Calculated properties

BaAl2SnO6 (P4/mmm) was studied in PBE, where its DOS within ~0.2 eV of EF equals 0.255 states/eV per atom.